AgAlP2S6 (P2/c) was studied in HSE06+D3, where its magnetic moment equals 0.00 μ_B/atom.
Within r2SCAN+rVV10, Pb4SbP3 (P-3) is found to have a magnetic moment of 0.00 μ_B/atom.